{"formula": "perovskite MnTiO3", "xc": "r2SCAN+U", "net moment [μB/atom]": 0.00}